First-principles data

Q: What does PBEsol give for tetragonal Ca₄PBiS (I4mm) (pressurized to 1 GPa)?
A: The volume is 28.1 Å³/atom.

Task: estimate the vdW-DF2 result for cubic Ca₃GeO₅ (P4̄3m) (ε_biax = -1% in the (001) plane).
Answer: volume 15.2 Å³/atom